DFT results

formula, space group, system, method, remark, result
an O vacancy with added F near the interface of amorphous SiO2 on amorphous InGaZnO4, -, 0.1 Å into the amorphous SiO2 from interface 2, r²SCAN, one site in one model; a metastable level in HSE06; the glass itself may hold the carrier; the same calculation in HSE06 missed its lab check, (0/-1) charge transition level above the VBM of amorphous InGaZnO₄ 1.51 eV
"Cl_S-doped HfS₂ (P-3m1) at 5.56% site fraction, 1.7×10²¹ Cl/cm³", -, "bulk layered material, ordered neutral dopants, lattice constants fixed at pristine r2SCAN+rVV10 values, SOC neglected", r2SCAN on r2SCAN+rVV10 geometries, not checked against measurements, Fermi energy above the conduction band edge for jellium doping of the pure host to the same electron density 0.185 eV
hexagonal tungsten carbide, P-6m2, "WC-type crystal, [0001] tensile test, cell otherwise free to relax", r²SCAN, this method missed its lab check; in r2SCAN an instability sets in before the peak, tensile σ_ideal (first true-stress peak) 111.9 GPa; ideal strength to Young's modulus ratio 0.120
one boron atom incorporated on the nickel sublattice of NiAl at 1.4 Å below the aluminum-terminated (100) face, -, B moves off-site on relaxation, rev-vdW-DF2, this method missed its lab check on pure metals; the clean slab may be magnetic, formation energy of substitutional B on the Ni site relative to BH₃(g) − 3/2 H₂(g) and ferromagnetic Ni(s) 0.05 eV
CH2CNH adsorbed on Pt(111), -, -, detailed balance with unit sticking on RPBE//rev-vdW-DF2, the same calculation in rev-vdW-DF2 missed its lab check on binding energies, log10 of the desorption rate constant in s⁻¹ at 200 °C 9.9; log10 of the desorption rate constant in s⁻¹ at 300 °C 11.4; log10 of the desorption rate constant in s⁻¹ at 400 °C 12.4
amorphous InGaZnO_x (In/Ga/Zn molar ratio 3/2/1), -, "Ga atom (bonded to 4 O; 3.97 Å from the defect) at an O vacancy (charge +2; the missing O was bonded to 3 In and 1 Zn; nearest metals In at 2.3 Å, In at 2.3 Å, Zn at 2.5 Å, In at 2.5 Å and Ga at 3.4 Å)", LAK on r2SCAN geometries, such values missed their lab check; a learned potential made the glass; includes a lasting rearrangement of the glass, ⁷¹Ga quadrupolar coupling constant C_Q 17.8 MHz
bare GeO₂(110) in the rutile structure, -, "ordered monolayer of the thiol C18H38S (R-SH → RS* + H*, R = octadecyl, H* on a surface anion)", r2SCAN+rVV10 on rev-vdW-DF2 geometries, "this kind of calculation missed its lab check; sensitive to the slab's thickness; at one density or more, not every molecule is bonded to the surface; at one density or more, protons moved, so the layer isn't quite the equation's product", "surface density that minimises the energy per adsorbed molecule (2.8, 3.74 and 4.2 compared) 2.80 molecules/nm²"
bare AlN(10-10), -, "ordered monolayer of the sulfonic acid C18H38O3S (R-SO3H → RSO3* + H*, R = octadecyl, H* on a surface anion), 2.59 molecules per nm², 2 per cell", rev-vdW-DF2, this kind of calculation missed its lab check; such tilts were far too large, average angle between the molecular tails and the surface normal 61.5 °
cubic trinickel aluminide, Pm-3m, "S at a vacancy trap on the Al sublattice, S adjacent to 12 Ni", r²SCAN, "not checked against measurements; run without spin, though r2SCAN would give the crystal moments", binding energy of interstitial sulfur to the vacancy excluding ZPE (positive for attraction) 2.99 eV; ZPE-corrected binding energy of interstitial sulfur to the vacancy (positive for attraction) 3.05 eV
Co atom inserted into amorphous TeO₂, -, average of the lowest-energy sites of the cells, HSE06 on r2SCAN geometries, not checked against measurements; a learned potential made the glass; charge or spin leaves the guest in some cells; an electronic state is unsure, (0/-) charge transition level above the VBM 3.11 eV
amorphous In-Zn oxide (In:Zn = 1:3), -, "In atom (bonded to 6 O; to 4 O without the defect; 2.59 Å from the defect) at interstitial H (charge +1; as a hydroxyl; nearest metals Zn at 2.3 Å, Zn at 2.5 Å, In at 2.6 Å, In at 2.9 Å and Zn at 2.9 Å)", r²SCAN, "such values missed their lab check, which had only other elements; a learned potential made the glass; includes a lasting rearrangement of the glass", indium-115 quadrupolar coupling C_Q -240 MHz; η (EFG) 0.85
the 180° domain wall on (11-20) in R3c LiNbO3, -, "the Y wall, at -1% biaxial strain across the polar axis", GGA-PBEsol, not checked against measurements, domain wall energy 150.2 mJ/m²; domain-wall migration barrier per unit area 35.6 mJ/m²; ΔP between the adjacent domains 164.2 μC cm⁻²
bare ZrN(100) surface, -, "ordered monolayer of the amine C12H27N (R-NH2 → RNH2*, R = dodecyl)", r2SCAN+rVV10 on rev-vdW-DF2 geometries, this kind of calculation missed its lab check, "surface density that minimises the energy per adsorbed molecule (3.18, 3.82 and 4.77 compared) 3.18 molecules/nm²"
gas-phase dissociative electron attachment e⁻ + CrO2(OiPr)2 → CrO2(OiPr) + OiPr⁻, -, -, B2GP-PLYP-D3(BJ)//ωB97X-D3(BJ), not checked against measurements; the double hybrid and the other functionals disagree; spin-contaminated, thermodynamic threshold energy at 0 K 4.21 eV
"Si₃H₈* ⟶ SiH₃SiH₂SiH₂* + H* on a 15.8 nm⁻² Si-precovered, Si-terminated PtSi(011) surface (b < a < c)", -, surface cell area 1.58 nm², harmonic transition-state theory on RPBE//rev-vdW-DF2, the surface itself rearranges; the layer rearranges into a lower form than its reference; an adsorbed state may be short-lived; the search may have missed a lower arrangement of the layer, "log10 kb (s⁻¹ per site, unit coverages) at 300 °C -4.3"
c-silicon, -, "substitutional Zn next to substitutional As, total magnetic moment 1 μB for q = 0 and 0 μB for q = -1", HSE, "the carrier changes its orbital on the way; such barriers missed their lab check, and real ones can be far lower", "ΔEb for e⁻ capture (Marcus), initial charge state 0 0.94 eV; Marcus barrier height for hole trapping at the defect with charge -1 0.07 eV"
amorphous indium zinc oxide with an atomic In:Zn ratio of 1:1, -, "O atom (neighbours In at 2.05 Å (which has 5 O), Zn at 2.16 Å (5 O), In at 2.18 Å (6 O), In at 2.22 Å (6 O)), pristine, quenched model 6, 1 eV broadening, energies calibrated against the measured ZnO peak", r2SCAN with a full core hole, not checked against measurements; a learned potential made the glass, "σ_peak (O K-edge absorption, 1st of 4 peaks) 0.96 Mb; O K-edge XAS intensity at the top of peak 2 of 4 (as a cross section) 0.81 Mb; O K-edge absorption cross section at the 3rd of 4 peaks 0.58 Mb; O K-edge XAS intensity at the top of peak 4 of 4 (as a cross section) 0.39 Mb"
(30-31)[1-210] symmetric tilt GB in hcp Ti, -, -, LDA + Landauer transport, the same calculation in r2SCAN missed its lab check; its magnetic state is unsure, spin-up areal resistance 4.82 fΩ m²; RA_↓ 4.82 fΩ m²
m-ZrO₂(010) with TiN(001) top and bottom electrodes and 5.5 additional O atoms per nm², -, N atom (bonded to 5 Ti at 2.06 to 2.10 Å; 2.2 Å from the defect's centre; 4.3 Å into the electrode from the electrode's outer plane) at a Ti vacancy (4.3 Å into the electrode from the electrode's outer plane) in a stack, PBEsol ΔSCF on r2SCAN geometries, atoms' shifts narrowly missed their lab check; one small model of the interface, "defect-induced shift in the N 1s binding energy of the same atom -0.61 eV; N 1s ΔBE, initial-state part (with defect minus without, same atom) -0.56 eV; final-state term of ΔEB(N 1s) relative to the same atom in the defect-free model -0.05 eV"
"(Zn, Ti) co-doped layered hexagonal AlN with 16.7% Zn and 16.7% Ti on the cation sites, layers held flat", -, "epitaxially strained to the (0001) plane of the wurtzite phase at -2% biaxial strain, single Al₃₂Zn₈Ti₈N₄₈ SQS", HSE06 on r2SCAN+rVV10 geometries, not checked against measurements, "valence-band maximum (VBM) position vs. that of the WZ film, with energies lined up at the anions 0.48 eV; conduction-band minimum (CBM) position vs. that of the WZ film, with energies lined up at the anions -0.07 eV"
NH₃ on CH₃-precovered Ru(0001) (6.9 CH₃/nm²), -, surface cell area 1.02 nm², rev-vdW-DF2, -, shortest adsorbate-to-substrate N–Ru bond distance 2.22 Å; internal N-H bond length of the adsorbate 1.02 Å
CHCCHCO adsorbate on Rh(100), -, -, optB88-vdW//rev-vdW-DF2, the same calculation in rev-vdW-DF2 missed its lab check on binding energies, harmonic Gibbs free energy of adsorption at 10 Pa and 200 °C -2.86 eV; harmonic Gibbs free energy of adsorption at 10 Pa and 300 °C -2.55 eV; harmonic Gibbs free energy of adsorption at 10 Pa and 400 °C -2.25 eV
a bilayer of ZrSSe (S-Zr-Se from the bottom) on HfSe2 sliding from AbC AcB to AbC BaC stacking, -, "sites lettered from the bottom, anions in capitals, strained to a common lattice", LDA, not checked against measurements, in-plane lattice constant 3.666 Å
surface reaction SiH₃SiH₂SiH₂_ads → SiH₃SiH₂_ads + SiH₂_ads at the Co/Si-terminated (110) surface of CoSi₂, -, -, optB88-vdW//rev-vdW-DF2, "the same calculation in rev-vdW-DF2 missed its lab check; a bond is so stretched that an adsorbate may be little more than its pieces; the barrier may be far too high, as the path may not begin at the reactant's lowest pose", barrier height from the adsorbed reactant to the transition state 0.50 eV
trigonal tantalum hemicarbide, P-3m1, "vacancy-mediated migration of Ti, Ta-substitutional, in a pair with V_Ta, rich limits at Δμi = 0 or zero vacancy formation energy, whichever is reached first, without other compounds", r²SCAN, this method missed its lab check; diffusion in real samples may be far faster, "activation energy of diffusion with equilibrium vacancies, Ta-rich 8.75 eV; activation energy of diffusion with equilibrium vacancies, C-rich 7.65 eV"
pristine copper (111) substrate, -, "Cl atom (bonded to 3 Cu of the surface) of the adsorbed product of the step BCl3 → BCl2* + Cl*, adsorbed at a surface density of 1.14 × 10¹⁴ per cm²", PBEsol ΔSCF on r2SCAN+rVV10 geometries, "its lab check passed, but had no case like this; the product may have lower forms", "Cl 2p3/2 core-level binding energy (CLBE, Fermi-level reference, aligned to one measured peak) 198.43 eV"
W, Im-3m, "randomly placed Nb atoms on W sites, 25.0 per 100 lattice sites", GGA-PBEsol, -, shortest Nb–Nb distance 2.73 Å; minimum interatomic distance r_min for Nb-W pairs 2.69 Å; shortest W–W distance 2.68 Å
amorphous InGaZnO_x (In/Ga/Zn molar ratio 2/1/3), -, "Ga atom (bonded to 4 O; 3.26 Å from the defect) at an O vacancy holding one H (charge +1; as H on metal; the missing O was bonded to 1 Ga and 2 Zn; nearest metals Ga at 1.8 Å, Zn at 1.9 Å, Zn at 2.1 Å, Zn at 2.9 Å and Ga at 3.3 Å)", HSE06 on r2SCAN geometries, such values missed their lab check; a learned potential made the glass, ⁷¹Ga quadrupolar coupling constant C_Q 9.7 MHz
tetragonal ruthenium dioxide, P4₂/mnm, "S hopping between interstitial positions, approximately isotropic, value for the fastest direction", r2SCAN + harmonic transition-state theory, "not checked against measurements; run without spin, though r2SCAN would give the crystal moments; a lower path may have been missed; most of the impurity would be trapped at vacancies, so a measured diffusivity would be lower", "log10 diffusivity (m²/s, T = 100 °C) -29.0; log10 diffusivity (m²/s, T = 400 °C) -18.9; log10 diffusivity (m²/s, T = 800 °C) -14.2; apparent activation energy of the diffusion coefficient at 400 °C 1.69 eV; log10 of the diffusion pre-exponential factor D0 (m²/s) at 400 °C -6.3"
bare β-Si3N4(10-10), -, "recoil ejection of N from the surface, N bonded to 3 Si atoms of the slab and 0.02 Å lower than the highest atom, initial velocity along the outward normal, 1.32 nm² supercell, T = 0 K", r2SCAN molecular dynamics, not checked against measurements, recoil energy threshold 13.0 eV; ratio of the threshold recoil energy Tth to the fixed-atom removal energy E_rem 1.33
amorphous indium zinc oxide with an atomic In:Zn ratio of 1:5, -, "O atom (neighbours Zn at 1.97 Å (which has 4 O), Zn at 2.01 Å (4 O), Zn at 2.01 Å (4 O), Zn at 2.10 Å (4 O); 2.02 Å from the defect) at an O vacancy (charge +2; the missing O was bonded to 4 Zn; nearest metals Zn at 1.9 Å, Zn at 2.0 Å, Zn at 2.1 Å, Zn at 2.9 Å and Zn at 3.3 Å)", r2SCAN ΔSCF, "not checked against measurements; a learned potential made the glass; without the cell's charged background, about 0.2 eV higher per unit of positive charge", O 1s core-level binding energy shift relative to the O average in the defect-free film 0.45 eV
a-SiO₂ (4.1 OH/nm²), -, "surface O atom (bonded to Si, and to Si of the adsorbate; 0.4 Å below the adsorbate-free surface's top heavy atom) beside the adsorbed product of the step O-Si(OMe)3* + H2O → O-Si(OH)(OMe)2* + MeOH (earlier: Si(OMe)4 binds at O-H and loses OMe as MeOH), adsorbed at a surface density of 0.69 × 10¹⁴ per cm²", r2SCAN+rVV10, "one small patch, and a learned potential made the glass; the surface is metastable, as it has a lower form; the product may have lower forms", internuclear distance of the oxygen-silicon bond 1.61 Å; bond length between surface O and adsorbate Si 1.64 Å